Computed values

According to rev-vdW-DF2 on r2SCAN+rVV10 geometries, one Ne atom in Sc2O3 in the amorphous state (remark: not checked against measurements; a learned potential made the glass) has a solution energy at the lowest site (from the free gas, negative if bound, median over 5 cells) of 0.93 eV.
According to r2SCAN+rVV10, one CO2 molecule in GeSe2 in the amorphous state (remark: not checked against measurements; a learned potential made the glass; in some cells counted from a lower form of the glass) has a solution energy at the lowest site (from the free gas, negative if bound, median over 5 cells) of -0.41 eV and a solution energy at the lowest site with zero-point energy (from the free gas, negative if bound, median over 5 cells) of -0.40 eV.
At the r2SCAN+rVV10 level, one Ne atom in GeS2 in the amorphous state (remark: not checked against measurements; a learned potential made the glass; in some cells a lower site may be missing) shows a solution energy at the lowest site (from the free gas, negative if bound, median over 5 cells) of -0.12 eV and a solution energy at the lowest site with zero-point energy (from the free gas, negative if bound, median over 5 cells) of -0.12 eV.
According to r2SCAN+rVV10, one Ne atom in ZnSnO3 in the amorphous state (remark: not checked against measurements; a learned potential made the glass; in some cells the energy may include a settling of the glass, or a lower site may be missing) has a solution energy at the lowest site (from the free gas, negative if bound, median over 3 cells) of 0.45 eV and a solution energy at the lowest site with zero-point energy (from the free gas, negative if bound, median over 3 cells) of 0.49 eV.
At the r2SCAN on r2SCAN+rVV10 geometries level, one Kr atom in ZrSiO4 in the amorphous state (remark: not checked against measurements; a learned potential made the glass) shows a solution energy at the lowest site (from the free gas, negative if bound, median over 5 cells) of 0.87 eV.
According to r2SCAN on r2SCAN+rVV10 geometries, one H2O molecule in La2Si2O7 in the amorphous state (remark: not checked against measurements; a learned potential made the glass; for the intact gas, which may also react with the glass; in some cells counted from a lower form of the glass, or a lower site may be missing, or the energy may include a settling of the glass) has a solution energy at the lowest site (from the free gas, negative if bound, median over 5 cells) of -0.82 eV.
According to r2SCAN on r2SCAN+rVV10 geometries, one H2 molecule in Si-rich hydrogenated amorphous silicon nitride (a-SiN:H, 13 at.% H, Si52N56H16 supercell) (remark: not checked against measurements; the glass is a bond-switching model) has a solution energy at the lowest site (from the free gas, negative if bound, median over 5 cells) of -0.01 eV.
At the r2SCAN+rVV10 level, one H2O molecule in amorphous Hf2Si2O5N2 (remark: not checked against measurements; a learned potential made the glass; for the intact gas, which may also react with the glass) shows a solution energy at the lowest site (from the free gas, negative if bound, median over 5 cells) of -1.32 eV and a solution energy at the lowest site with zero-point energy (from the free gas, negative if bound, median over 5 cells) of -1.20 eV.
At the r2SCAN+rVV10 level, one Ar atom in amorphous WO3 (remark: not checked against measurements; a learned potential made the glass; its cells are open ones, with large voids; in some cells counted from a lower form of the glass) shows a solution energy at the lowest site (from the free gas, negative if bound, median over 3 cells) of -0.26 eV and a solution energy at the lowest site with zero-point energy (from the free gas, negative if bound, median over 3 cells) of -0.25 eV.